Simulation summary

compound & symmetry & case & functional & remark & density of states within about 0.2 eV of the Fermi energy [states/eV per atom] \\
\hline
Eu2MgZnAl6 & C222 & +1.5% biaxial strain in the (100) plane & HISS & doubtful & 0.198 \\